DFT results

formula; space group; case; theory; result
NF3; R-3; -; r2SCAN+rVV10; net magnetic moment 0.00 μB per atom
TiSeS; R3m; no spin; r2SCAN+rVV10; volume 20.7 Å³ per atom